Within r2SCAN+rVV10 with HSE06 band edges + a hydrogenic model with r2SCAN's band mass, an interstitial Al atom in tungstenite (tungsten(IV) sulfide) in P6_3/mmc (dopant-favourable growth limit, μ_Al − μ_Al(elemental) = -1.09 eV) (remark: a lower state may be missing; not checked against measurements) is found to have a formation energy E_f of the defect with charge 0 for a Fermi level at the top of the valence band of 3.90 eV.
Substitutional W on the Zr site in ordered Hf0.5Zr0.5O2 in P2_1 (atomically ordered alloy, growth limit most favourable to defect formation, tungsten and zirconium chemical potentials of 0 and -4.94 eV, respectively, measured from the elements) was studied in r2SCAN with HSE06 band edges (remark: not checked against measurements), where its formation energy E_f of the defect with charge -4 for a Fermi level at the top of the valence band equals 20.76 eV and its midgap formation energy equals 0.23 eV.
Within r2SCAN with HSE06 band edges, substitutional Ru on the Sr site in cubic strontium titanium trioxide (under the most favourable growth conditions for the dopant, Δμ_Ru = 0 eV and Δμ_Sr = -5.46 eV relative to the elemental phases) (remark: not checked against measurements) is found to have a formation energy E_f of the defect with charge -2 for a Fermi level at the top of the valence band of 8.49 eV and a midgap formation energy of 1.38 eV.
Substitutional S on the O site in ZnInGaO4 (IGZO) in R3m (3a site coordinated by 1 Ga and 3 Zn, average neighbour distance 1.98 Å, at the chemical potentials giving the lowest formation energy, μ_S = -0.54 eV and μ_O = -1.85 eV referenced to the elements) was studied in r2SCAN with HSE06 band edges (remark: not checked against measurements), where its formation energy E_f of the defect with charge +2 for a Fermi level at the top of the valence band equals -0.47 eV, its formation energy E_f of the defect with charge +1 for a Fermi level at the top of the valence band equals 0.37 eV, its formation energy E_f of the defect with charge 0 for a Fermi level at the top of the valence band equals 1.32 eV and its midgap formation energy equals 1.32 eV.
In on Hf's site in monoclinic HfO2 in P21/c (in the growth that favours it most, with chemical potentials relative to the elements of -2.98 eV for In and -9.21 eV for Hf) was studied in r2SCAN with HSE06 band edges + a polaron self-interaction correction (remark: not checked against measurements), where its formation energy E_f of the defect with charge 0 for a Fermi level at the top of the valence band equals 2.05 eV.
An interstitial Zn atom in ferroelectric lithium metaniobate in R3c (dopant-favourable growth limit, μ_Zn − μ_Zn(elemental) = 0 eV) was studied in r2SCAN with HSE06 band edges (remark: a lower state may be missing; the guest may have taken a host atom's site; not checked against measurements), where its formation energy E_f of the defect with charge +2 for a Fermi level at the top of the valence band equals -6.53 eV and its midgap formation energy equals -1.50 eV.
Within r2SCAN with HSE06 band edges, substitutional Cl on the As site in CuAu-ordered Ga0.5Al0.5As (atomically ordered alloy, growth limit most favourable to defect formation, chlorine and arsenic chemical potentials of -2.26 and -0.9 eV, respectively, measured from the elements) (remark: not checked against measurements) is found to have a formation energy E_f of the defect with charge +2 for a Fermi level at the top of the valence band of 0.34 eV, a formation energy E_f of the defect with charge 0 for a Fermi level at the top of the valence band of 2.81 eV, a formation energy E_f of the defect with charge -1 for a Fermi level at the top of the valence band of 4.64 eV, a formation energy E_f of the defect with charge -2 for a Fermi level at the top of the valence band of 6.68 eV and a midgap formation energy of 2.19 eV.
Within r2SCAN with HSE06 band edges, an interstitial Mn atom in alpha-trisilicon tetranitride (dopant-favourable growth limit, μ_Mn − μ_Mn(elemental) = -0.26 eV) (remark: a lower state may be missing; not checked against measurements) is found to have a formation energy E_f of the defect with charge +2 for a Fermi level at the top of the valence band of -3.17 eV, a formation energy E_f of the defect with charge +1 for a Fermi level at the top of the valence band of 0.20 eV, a formation energy E_f of the defect with charge 0 for a Fermi level at the top of the valence band of 4.68 eV, a formation energy E_f of the defect with charge -1 for a Fermi level at the top of the valence band of 10.04 eV, a formation energy E_f of the defect with charge -2 for a Fermi level at the top of the valence band of 15.48 eV and a midgap formation energy of 2.97 eV.
Within r2SCAN with HSE06 band edges + a polaron self-interaction correction, substitutional Sb on the Ta site in B-ditantalum pentoxide in C2/c (under the most favourable growth conditions for the dopant, Δμ_Sb = -2.33 eV and Δμ_Ta = -8.07 eV relative to the elemental phases) (remark: not checked against measurements) is found to have a formation energy E_f of the defect with charge +1 for a Fermi level at the top of the valence band of -0.84 eV.
Within r2SCAN with HSE06 band edges, an interstitial Si atom in zinc-blende boron nitride (dopant-favourable growth limit, μ_Si − μ_Si(elemental) = 0 eV) (remark: a lower state may be missing; an unsure finite-size correction; not checked against measurements) is found to have a formation energy E_f of the defect with charge +4 for a Fermi level at the top of the valence band of 5.55 eV and a formation energy E_f of the defect with charge +3 for a Fermi level at the top of the valence band of 7.26 eV.
Y on B's site in Al7BN8 in Cm (an ordered alloy, in the growth that favours it most, with chemical potentials relative to the elements of -1.6 eV for Y and -0.43 eV for B) was studied in r2SCAN with HSE06 band edges (remark: the host itself is unstable; the chemical potentials are unsure; not converged with the cell's size; not checked against measurements), where its formation energy E_f of the defect with charge 0 for a Fermi level at the top of the valence band equals -1.03 eV and its midgap formation energy equals -1.03 eV.
An interstitial K atom in monoclinic gallium sesquioxide (dopant-favourable growth limit, μ_K − μ_K(elemental) = -1.52 eV) was studied in r2SCAN with HSE06 band edges (remark: a lower state may be missing; not checked against measurements), where its formation energy E_f of the defect with charge +1 for a Fermi level at the top of the valence band equals 2.40 eV and its midgap formation energy equals 4.50 eV.